DFT results

* VW4Sn in Amm2: PET-MAD-S 1.6 (machine-learned potential) B0 229 GPa
* Co3Cu4Al7 in P4/mmm: GGA-PBEsol (remark: doubtful) density of states N(E) averaged over approximately EF ± 0.4 eV 0.348 states/eV per atom
* Au3In3Sb in R-3, (10-11) facet, 13.2 Å film: GGA-PBEsol surface energy per unit area 0.60 J m⁻²
* CaBiO3 in P21/c, (010) surface, 9.0 Å film: HISS valence band maximum below the vacuum level 6.39 eV
* wurtzite zinc monoselenide in P63mc, manganese on the zinc site, 1 in 18: PBEsol+DMFT largest lasting magnetic moment of any d shell in the paramagnetic regime 4.805 Bohr magnetons, largest instantaneous d-electron local moment 4.825 Bohr magnetons
* MoSi in P4/nmm, neutral H interstitial, 32-atom cell: r²SCAN-L density of states N(E) averaged over approximately EF ± 0.4 eV 0.365 states/eV per atom
* Pd3NiS4 in P42/m, neutral Pd vacancy (site 1 of 2), 32-atom cell, from the pure elements: SevenNet-l3i5 (machine-learned potential) defect formation energy 1.40 eV
* CrMoAs2 in Pmc21: r²SCAN+rVV10 density of states N(E) averaged over approximately EF ± 0.2 eV 0.706 states/eV per atom
* Cd6HgTe7 in R3m, neutral vacancy on the tellurium sublattice (site 3 of 7), 42-atom cell: HSE average outward displacement of the defect's nearest neighbors -0.374 angstrom, maximum atomic displacement in the host lattice 0.799 angstrom
* RhAsS in Pca21, Ru substituting for Rh, 1 in 8: GGA-PBEsol energy of substitution 1.12 eV
* Mg2CdZnSe4 in I-42m, (100) facet, 11.8 Å film: WC (remark: doubtful: it includes the strain energy of another functional's geometry) surface energy per unit area 1.12 J m⁻²
* CuAsSe2 in Pnma: MACE-MPA-0+D3(BJ) (machine-learned potential) arithmetic mean of the Voigt and Reuss shear moduli 20.08 GPa, isotropic Young's modulus in the Voigt–Reuss–Hill (VRH) scheme 53.08 GPa, Poisson's ratio (Hill) 0.322
* CaPtSn in P-62m, (10-10) surface, 6.4 Å film: GGA-PBEsol surface energy per unit area 1.01 J m⁻²
* CrRu5Si4 in P4/mmm: GGA-PBEsol (remark: not the ground state) lowest zone-center optical phonon frequency (negative if imaginary) 68.50 cm^-1
* ZrTe3 in P21/m, Ti substituting for Zr, 1 in 8: r²SCAN+D3(BJ) unit-cell parameter a 5.895 angstrom, cell parameter along the b axis 3.900 angstrom, unit cell dimension c 10.19 angstrom, average distance from the dopant site to its 8 nearest neighbors 2.934 angstrom, relative variation of the volume per atom -0.847 %
* LaNiSnSi in Cmcm, (001) surface, 8.6 Å film: r²SCAN surface energy per unit area 1.04 J m⁻²
* KCuH2 in I-42d: r²SCAN hole eff. mass (directional harmonic avg.) 0.676 m0, arithmetic mean of the Voigt and Reuss shear moduli 17.77 GPa, isotropic Young's modulus in the Voigt–Reuss–Hill (VRH) scheme 45.94 GPa, stiffness matrix element C11 78.19 GPa, stiffness matrix element C12 8.72 GPa, stiffness matrix element C13 27.96 GPa
* Mg12In3Bi in P4/mmm, neutral Mg vacancy (site 1 of 5), 32-atom cell, from the pure elements: r²SCAN defect formation energy 0.86 eV
* MgPb2I6 in C2/m, 2D slab, 3 layers: r²SCAN+D3(BJ) valence band maximum below the vacuum level 6.30 eV
* Ca3Pd2Ag in P4/mmm: GGA-PBEsol density of states N(E) averaged over approximately EF ± 0.4 eV 0.406 states/eV per atom
* ordered K2.5Li0.5Sb in R-3m, cadmium on the lithium site, 1 in 4: GGA-PBEsol (remark: doubtful) energy of substitution 0.78 eV
* Rb2NaHgF6 in I4/m, cesium on the rubidium site, 10% Cs: r²SCAN (remark: doubtful: the average over energy may be far from the value at the Fermi level itself, and can even change the other way) density of states N(E) averaged over approximately EF ± 0.4 eV 0.493 states/eV per atom
* Mg4Zn4S7Se in P3m1, neutral vacancy on the zinc sublattice (site 3 of 4), 48-atom cell: r²SCAN total spin magnetic moment of the cell 1.995 Bohr magnetons, highest spin moment of any atom 0.333 Bohr magnetons
* VPt7 in I4/mmm: HSE total magnetic moment per atom 0.43 μ_B/atom